1. strontium copper oxide Sr3Cu2O5 (#71), (010) facet, 7.8 Å film: GAM electron affinity 3.7 eV